DFT results

Formula, Case, Method, Remark, Result
gas-phase dissociative ionization e⁻ + SiMe2(iBu) → SiMe(iBu)⁺ + CH3 + 2 e⁻, -, B2GP-PLYP-D3(BJ)//ωB97X-D3(BJ), not checked against measurements, thermochemical threshold at 0 K 10.00 eV
regular Si-N bond near the interface of Si2N2O on Si(001), "2.2 Å into the amorphous Si2N2O from interface 1, total charge 0, reaction: Si-N + HF → Si-F + H-N", HISS, one path at one site in one model; the bonds that change differ from those named; may include a change elsewhere in the stack; not checked against measurements, formation energy of the initial state from the neutral site and gas-phase HF 0.98 eV; energy of the reaction-path end point relative to the neutral site and HF at infinite separation -1.04 eV